According to r²SCAN, filled skutterudite LaFe4P12 (relaxed using the r2SCAN functional) has a G/A (ballistic) across (001) of 0.197 ×10¹⁵ S/m², a G/A (ballistic) across (110) of 0.207 ×10¹⁵ S/m² and a G/A (ballistic) across (111) of 0.215 ×10¹⁵ S/m².